Simulation summary

At the B3PW91 level, PtS4Sn in P-3m1 shows a calculated band gap of 1.7 eV.